Computed values

Cl4NaOTa (C2) was studied in r2SCAN+rVV10 shifted to the HSE06 gap, where its refractive index n_b at 589 nm equals 1.99, its refractive index n for 589 nm light polarised nearly normal to the b–c plane equals 2.00 and its refractive index (589 nm, 6° from c) equals 2.06. CsBiGeTe3 (P21/m) was studied in r2SCAN shifted to the HSE06 gap+SOC, where its refractive index n_b at 589 nm equals 3.81, its n(589 nm) at 24° from the a axis equals 3.66 and its refractive index (589 nm, 47° from c) equals 4.23. AgBaF4 (C2/c) was studied in r2SCAN shifted to the HSE06 gap, where its refractive index n for 589 nm light polarised nearly normal to the b–c plane equals 1.68, its refractive index (589 nm, 6° from c) equals 1.70 and its refractive index n_b at 589 nm equals 1.73. C18H10F4 (P-1) was studied in r2SCAN+rVV10 shifted to the HSE06 gap, where its refractive index n for 589 nm light polarised nearly normal to the b–c plane equals 1.56, its n(589 nm) at 6° from the b axis equals 1.90 and its refractive index at 589 nm nearly normal to the ab plane equals 2.23. Within r2SCAN+rVV10 shifted to the HSE06 gap, C16H26Cl2CoN2O2 (P-1) is found to have a n(589 nm) at 43° from the b axis of 1.53, a n(589 nm) at 27° from the a axis of 1.71 and a refractive index (589 nm, 6° from c) of 1.74. Ca7N9V3 (P21/m) was studied in r2SCAN shifted to the HSE06 gap, where its refractive index (589 nm, 45° from c) equals 2.21, its refractive index n_b at 589 nm equals 2.73 and its n(589 nm) at 43° from the a axis equals 2.72. Within r2SCAN+rVV10 shifted to the HSE06 gap, GeK2Se3 (P-1) is found to have a n(589 nm) at 22° from the a axis of 2.18, a n(589 nm) at 37° from the b axis of 2.29 and a refractive index (589 nm, 43° from c) of 2.30. Within r2SCAN shifted to the HSE06 gap+SOC, GeO8P2Pb (C2/c) is found to have a refractive index (589 nm, 4° from c) of 1.80, a refractive index n_b at 589 nm of 1.80 and a refractive index n for 589 nm light polarised nearly normal to the b–c plane of 1.83. Within r2SCAN+rVV10 shifted to the HSE06 gap, Cl2FRb3 (Immm) is found to have a refractive index n along [100] at λ = 589 nm of 1.54, a refractive index n_b at 589 nm of 1.54 and a refractive index n in the crystallographic c direction at λ = 589 nm of 1.55. Within r2SCAN+rVV10 shifted to the HSE06 gap, C24H24CuN6O8S2 (P-1) is found to have a n(589 nm) at 9° from the b axis of 1.66, a n(589 nm) at 23° from the a axis of 1.86 and a refractive index (589 nm, 23° from c) of 2.66. Ca2Se4Si (Ama2) was studied in r2SCAN+rVV10 shifted to the HSE06 gap, where its refractive index n along [100] at λ = 589 nm equals 2.50, its refractive index n_b at 589 nm equals 2.47 and its refractive index n in the crystallographic c direction at λ = 589 nm equals 2.52. Within r2SCAN+rVV10 shifted to the HSE06 gap, C2H12MoN6O4 (P21/m) is found to have a n(589 nm) at 40° from the a axis of 1.69, a refractive index (589 nm, 48° from c) of 1.72 and a refractive index n_b at 589 nm of 1.79.